Simulation summary

At the PBEsol+D3 level, tetragonal As1 In3 P2 (space group I-4m2) shows a relative energy E_rel (reference: C222 ordering) of 0.464 meV atom⁻¹.